DFT results

VReSeS3, sheet by MS2 (remark: doubtful: it includes the strain energy of another functional's geometry) -> formation energy -0.76 eV/atom
Ta2C (space group P-31m) by MACE-MPA-0 (machine-learned potential) -> elastic constant C44 117.6 GPa
orthorhombic ordered Ga₀.₆Al₀.₄P₀.₈As₀.₂ (space group #44) by HSE06@PBE -> calculated band gap 2.11 eV
tetragonal ordered PbS₀.₅Se₀.₅ (space group #123), point defect Se_Pb⁰ (next to 2 S and 4 Se), relative to the pure elements, supercell of 32 atoms by DFT (PBEsol) -> formation energy 2.46 eV
rhombohedral BAlAsBi (11-20) (space group #160), slab thickness = 7.9 Å by DFT (LDA) -> calculated smallest direct gap 0.844 eV
FeTi2S2Se2 (space group C2/m), (001) surface, 10.5 Å film by DFT (PBE) (remark: doubtful) -> density of states at the Fermi level 0.515 states/eV per atom
TiWPd2Si4 (space group P4/mmm) by DFT (PBEsol) -> density of states within about 0.4 eV of the Fermi level 0.498 states/eV per atom
trigonal In₃PbAl₈ (space group #164) by MACE-MPA-0 (machine-learned potential) (remark: doubtful: it relaxed to a cell whose proportions differ from the given one's by over 8%) -> elastic constant C44 13.82 GPa, highest zone-centre vibration of the computed cell 256.5 cm⁻¹, energy of mixing from InAl2 and PbAl2 in the P-3m1 structure 5.973 meV/atom, Poisson's ratio (Hill average) 0.408, longitudinal speed of sound in a polycrystal 3.543 km/s, transverse speed of sound in a polycrystal 1.397 km/s